Calculated properties

Crystal & Space group & Case & Method & Remark & Result \\
\hline
orthorhombic Zr₂NbNi₄Si₄ & Imm2 & - & DFT (r2SCAN) & - & density of states within about 0.4 eV of the Fermi level 0.476 states/eV per atom \\
tetragonal LiNbIrAl & P-42m & +0.8% biaxial strain in the (100) plane & hybrid DFT (HSE06) & - & density of states within about 0.4 eV of the Fermi level 0.130 states/eV per atom; energy relative to the unstrained cell 1.596 meV/atom; mean in-plane stress, positive in tension 2.177 GPa \\
rhombohedral SrPt₄O₈ & R-3m & - & WC & doubtful: the cells may be in different spin or electronic states, so their differences needn't come from the stated change & density of states within about 0.4 eV of the Fermi level 0.693 states/eV per atom \\
InGa5P2Sb4 & P3m1 & on the lattice of InGa5P2As4 & DFT-PBEsol & - & density of states within about 0.4 eV of the Fermi level 0.111 states/eV per atom \\
tetragonal Ag₂Cu₂O₃ & I4₁/amd & - & DFT (r2SCAN) & doubtful & density of states within about 0.4 eV of the Fermi level 0.137 states/eV per atom; largest spin moment on one atom 0.606 μB \\
orthorhombic VAl₂Fe & Cmme & - & DFT-PBEsol & - & density of states within about 0.4 eV of the Fermi level 0.943 states/eV per atom; energy relative to the I4/mmm order -25.70 meV/atom \\
Co6Al5Ga3 & Pm & Pm order with 42% unlike pairs & DFT-PBEsol & - & density of states within about 0.4 eV of the Fermi level 0.705 states/eV per atom; energy relative to the Pm order with 75% unlike pairs 3.742 meV/atom \\
orthorhombic Ca₂Y₄Au₄ZnAgIn₆ & Imm2 & - & hybrid DFT (HSE06) & - & density of states within about 0.4 eV of the Fermi level 0.287 states/eV per atom \\
triclinic HfNbTaTiC₄ & P-1 & -2.4% biaxial strain in the (100) plane, other dimensions held & DFT-PBEsol & - & density of states within about 0.4 eV of the Fermi level 0.278 states/eV per atom; energy relative to the unstrained cell 29.69 meV/atom; mean in-plane stress, positive in tension -19.05 GPa \\
W & Im-3m & - & PBEsol+SOC & - & density of states within about 0.4 eV of the Fermi level 0.474 states/eV per atom \\
tetragonal Sc₆AlGaO & P4/nmm & - & hybrid DFT (HSE06) & - & density of states within about 0.4 eV of the Fermi level 0.810 states/eV per atom \\
orthorhombic Hg₆S₂SeTe₃ & Pmmm & - & DFT-PBEsol & - & density of states within about 0.4 eV of the Fermi level 0.448 states/eV per atom \\
TiAl2 & I41/amd & +3% biaxial strain in the (001) plane & DFT (LDA) & - & density of states within about 0.4 eV of the Fermi level 0.485 states/eV per atom \\
orthorhombic BaFePtP₂ & F222 & -3% uniaxial strain along [110] & DFT (r2SCAN) & - & density of states within about 0.4 eV of the Fermi level 0.595 states/eV per atom; largest spin moment on one atom 2.333 μB \\
orthorhombic Pd₃Pt₉Al₄ & Amm2 & - & DFT (LDA) & - & density of states within about 0.4 eV of the Fermi level 0.579 states/eV per atom \\
orthorhombic Ta₃AgAu & Fmm2 & I4mm order & vdW-DF-C09 & - & density of states within about 0.4 eV of the Fermi level 0.593 states/eV per atom \\